Computed values

Q: What does r2SCAN on HSE06 geometries give for Sc on Hf's site next to interstitial Cu in monoclinic HfO2 [P21/c] (charge +1, spin 1/2, about C1 symmetry, nucleus: Hf with 7 O at 2.04 to 2.27 Å, 3.76 Å from the atom with the most spin)?
A: The net spin on the atom (in its Voronoi cell) is 0.003 electrons.

Task: estimate the DD-PBE0 on HSE06 geometries result for Au on Si's site next to interstitial Li in diamond cubic Si [Fd-3m] (charge 0, spin 1, about C3v symmetry, nucleus: Si with 4 Si at 2.33 to 2.36 Å, 3.8 Å from the atom with the most spin, mean of 3 alike) (remark: the ground state is unsure).
Answer: net spin on the atom (in its Voronoi cell) 0.023 electrons

Q: What does PBEsol on HSE06 geometries give for Cl incorporated on the C sublattice adjacent to P incorporated on the Si sublattice (ClC–PSi) in 4H-SiC (4H polytype, charge -1, spin 1/2, on the hexagonal site of C and the quasi-cubic site of Si, about C1 symmetry, nucleus: Si with 3 C at 1.83 to 1.84 Å and 1 Cl at 2.41 Å, with the most spin)?
A: The net spin on the atom (in its Voronoi cell) is 0.243 electrons.

Q: What does r2SCAN on HSE06 geometries give for C incorporated on the O sublattice adjacent to Ti incorporated on the Hf sublattice (CO–TiHf) in HfZrO4 [Pc, no. 7] (polar orthorhombic phase, Hf and Zr in alternate (001) planes, charge +1, spin 1/2, on the O site with 2 Hf and 1 Zr at a mean 2.11 Å, about C1 symmetry, nucleus: Ti with 6 O at 1.96 to 2.33 Å and 1 C at 2.02 Å, part of the defect, 2.02 Å from the atom with the most spin) (remark: this charge is never the stable one)?
A: The net spin on the atom (in its Voronoi cell) is -0.034 electrons.